DFT (PBEsol) gives Zn2SnTiHf2N2 (Amm2, orthorhombic) a V/N of 14.6 Å³/atom.